Calculated properties

We ran HSE06-D3(BJ)//r²SCAN+rVV10 with a ωB97M-V cluster correction on the reaction O-H* + O-Ta(NMe2)4* → (O)2Ta(NMe2)3* + HNMe2 (later ligand exchange; following O-H* + Ta(NMe2)5 → O-Ta(NMe2)4* + HNMe2; the grafted Ta is bonded to one O of the surface) on α-cristobalite SiO₂(101) at a hydroxyl coverage of 4.9 nm⁻² (one OH per silanol Si) (1.63 nm² supercell) (remark: r2SCAN+rVV10 missed its lab check on barriers) and found that its E_act from the largest minimum-to-saddle rise is 0.34 eV, its transition-state energy relative to the adsorbed products is 1.26 eV and its overall activation energy (maximum energy increase from any state to any later state, including desorption) is 0.52 eV.